Within GFN1-xTB (tight binding), rock-salt silver chloride (+1.5% uniaxial strain along [001]) is found to have a total energy per atom referenced to zero strain of 1.168 meV per atom and a uniaxial stress σ (positive in tension) of 1.134 GPa.
Within PET-OMat-S (machine-learned potential), half-Heusler TaFeSb (F-43m, No. 216) (-1% biaxial strain in the (001) plane) is found to have a total energy per atom referenced to zero strain of 4.084 meV per atom and a mean in-plane stress (negative in compression) of -3.745 GPa.
GaAlN2 (P3m1, No. 156) (-3% biaxial strain in the (0001) plane) was studied in PBE, where its total energy per atom referenced to zero strain equals 28.82 meV per atom and its mean in-plane stress (negative in compression) equals -14.28 GPa.
nitratine (NaNO3) (R-3c) (+0.5% uniaxial strain along [11-20]) was studied in r2SCAN, where its total energy per atom referenced to zero strain equals 0.014 meV per atom and its uniaxial stress σ (positive in tension) equals 0.209 GPa.
columbite-type tin dioxide (-1% biaxial strain in the (010) plane) was studied in PET-MAD-S 1.6 (machine-learned potential), where its total energy per atom referenced to zero strain equals 2.582 meV per atom and its mean in-plane stress (negative in compression) equals -3.385 GPa.
NaCuO (I4/mmm) (-1.2% biaxial strain in the (001) plane) was studied in RPBE, where its total energy per atom referenced to zero strain equals 1.588 meV per atom and its mean in-plane stress (negative in compression) equals -1.329 GPa.
Sn4S5Se3 (Cm, No. 8) (-3.6% uniaxial strain along [010]) was studied in PBEsol, where its total energy per atom referenced to zero strain equals 7.892 meV per atom and its uniaxial stress σ (positive in tension) equals -2.938 GPa.
Within SevenNet-0 (machine-learned potential), Ni2Al (P-3m1, No. 164) (+4.5% uniaxial strain along [11-20], other dimensions held) is found to have a total energy per atom referenced to zero strain of 16.78 meV per atom and a uniaxial stress σ (positive in tension) of 9.935 GPa.